Computed values

Formula & Case & Theory & Remark & Energy of the defect at the boundary minus that of the same defect in bulk MoSi$_{2}$ [eV] \\
\hline
diffusion of the interstitial N along the coincidence interface of tetragonal MoSi2(110) with Ti(0001) & matched at 4:9 surface cells, rotated by 0.1°, Ti strained by 2.8% and 2.5% & DFT (r2SCAN) & this method missed its lab check; an idealized interface; the defect probably lies lower away from the interface & -5.73 \\
diffusion of the Si self-interstitial along the (211) twin boundary in C11b MoSi2 & - & RPBE & not checked against measurements & -3.28 \\